Calculated properties

ordered Cs0.5Rb0.5H (No. 123)
functional: r²SCAN
hole effective mass (harmonic mean over directions): 0.487 m_e

GaAl2N3 (Imm2)
functional: r²SCAN
remark: doubtful
hole effective mass (harmonic mean over directions): 0.605 m_e

HfS3 (P21/m), +3% uniaxial strain along [100]
functional: r2SCAN+D3(BJ)
hole effective mass (harmonic mean over directions): 0.795 m_e
strain energy per atom: 5.607 meV atom⁻¹
stress along the uniaxial loading direction (positive for tension): 2.913 GPa

Li3NbS2Se2 (Cmm2), -1.6% biaxial strain in the (100) plane
functional: HSE
remark: doubtful
hole effective mass (harmonic mean over directions): 1.736 m_e

P2S3 (No. 14)
functional: r2SCAN+D3(BJ)
remark: doubtful
hole effective mass (harmonic mean over directions): 1.429 m_e

CdAuF5 (No. 2)
functional: rVV10
hole effective mass (harmonic mean over directions): 2.015 m_e

Ag4Zn2TiGeTe8 (C2)
functional: GGA-PBEsol
remark: doubtful
hole effective mass (harmonic mean over directions): 0.904 m_e

Ga4BPAs4 (No. 44)
functional: TASK
hole effective mass (harmonic mean over directions): 0.177 m_e

C7H3F2As (No. 11), 4 GPa
functional: HSE12s
remark: doubtful
hole effective mass (harmonic mean over directions): 1.833 m_e

SrSnO3 (No. 74), -2% equibiaxial strain in (100)
functional: GGA-PBEsol
remark: doubtful
hole effective mass (harmonic mean over directions): 1.627 m_e

AuP3O8 (No. 12)
functional: DFT-LDA
hole effective mass (harmonic mean over directions): 3.951 m_e

YScTa2O8 (No. 82), in the YLuTa2O8 lattice
functional: r²SCAN
remark: doubtful
hole effective mass (harmonic mean over directions): 2.095 m_e

PbBi2S4 (No. 63)
functional: DFT-LDA
remark: doubtful
hole effective mass (harmonic mean over directions): 0.669 m_e

KLiTeBr4Cl2 (No. 5)
functional: GGA-PBEsol
remark: doubtful
hole effective mass (harmonic mean over directions): 4.092 m_e

ScGe3O6H3 (No. 160)
functional: GGA-PBEsol
hole effective mass (harmonic mean over directions): 3.561 m_e

Ag6AsPS8 (No. 6)
functional: MS0
hole effective mass (harmonic mean over directions): 0.975 m_e

brookite TiO2, applied [001]–[100] shear of +5.4%
functional: mBJ
hole effective mass (harmonic mean over directions): 1.899 m_e
expt.: unstrained TiO2 (anatase, I41/amd): hole mass 0.8 m_e (298 K)

P4S9 (No. 14), +2% [100] uniaxial strain
functional: r2SCAN+D4
remark: doubtful
hole effective mass (harmonic mean over directions): 3.619 m_e

CaMgTi4O10 (No. 38), -1% [001] uniaxial strain
functional: GGA-PBEsol
hole effective mass (harmonic mean over directions): 2.295 m_e
strain energy per atom: 0.425 meV atom⁻¹
stress along the uniaxial loading direction (positive for tension): -0.985 GPa

PtN2 (No. 205), -1.6% equibiaxial strain in (001)
functional: r2SCAN+D3(BJ)+SOC
remark: doubtful
hole effective mass (harmonic mean over directions): 0.316 m_e

KO (Cmce), +1.5% uniaxial strain along [100]
functional: GGA-PBEsol
hole effective mass (harmonic mean over directions): 3.792 m_e
strain energy per atom: 0.631 meV atom⁻¹
stress along the uniaxial loading direction (positive for tension): 0.830 GPa

FrKAlAgCl6 (F-43m)
functional: GGA-PBEsol
remark: doubtful
hole effective mass (harmonic mean over directions): 1.007 m_e

ZnSc2SnO6 (No. 146)
functional: DFT-LDA
hole effective mass (harmonic mean over directions): 1.803 m_e

PS3F (No. 7), biaxially strained by +3.6% in the (100) plane, cell otherwise fixed
functional: r2SCAN+D3(BJ)
hole effective mass (harmonic mean over directions): 1.304 m_e
strain energy per atom: 3.695 meV atom⁻¹
mean biaxial stress (tension positive): 0.824 GPa

Br3F (No. 36), 6 GPa
functional: GLLB-SC
hole effective mass (harmonic mean over directions): 1.482 m_e

Mg2AsBiO6 (No. 146), in the Mg2ScBiO6 lattice
functional: DFT-LDA
hole effective mass (harmonic mean over directions): 2.598 m_e

Be2BO3H (R-3c), -3% biaxial strain in the (0001) plane
functional: r2SCAN+rVV10
hole effective mass (harmonic mean over directions): 1.435 m_e
strain energy per atom: 24.51 meV atom⁻¹
mean biaxial stress (tension positive): -13.91 GPa

MgPSe3 (No. 148)
functional: rev-vdW-DF2
hole effective mass (harmonic mean over directions): 0.866 m_e

C4H12Si (No. 62)
functional: r2SCAN+rVV10
hole effective mass (harmonic mean over directions): 2.098 m_e

K6ZnCdH10 (I-42m), -1% biaxial strain in the (001) plane
functional: r²SCAN
hole effective mass (harmonic mean over directions): 2.178 m_e
strain energy per atom: 0.455 meV atom⁻¹
mean biaxial stress (tension positive): -0.305 GPa

In2Al3As3Sb2 (No. 44)
functional: MS0
hole effective mass (harmonic mean over directions): 0.176 m_e

AsOFCl2 (P21/c), at 1 GPa
functional: rev-vdW-DF2
remark: doubtful
hole effective mass (harmonic mean over directions): 5.205 m_e